First-principles data

Calculations on AlWMo (Imm2) (at 8 GPa) with PET-OMat-S (machine-learned potential) yield a volume per atom of 15.1 Å³ per atom.